DFT results

C at the Σ5 (210)[001] symmetric tilt grain boundary in fcc Ag, one solute atom per 0.75 nm² by GGA-PBEsol (remark: the same calculation in r2SCAN missed its lab check) → segregation energy at the most stable site, relative to an interstitial site in bulk Ag (negative = favorable segregation) -0.44 eV